We ran r2SCAN meta-GGA on S substituting for Si at the (131) twin boundary in C54 TiSi2 (2.74 solute atoms per nm², with a the shortest axis and c the longest) and found that its shortest sulfur-titanium distance is 2.47 Å, its shortest sulfur-silicon distance is 2.74 Å, its sulfur solute charge by Bader partitioning is -1.22 e and its increase in normal expansion over the pure, solute-free grain boundary is 0.07 Å.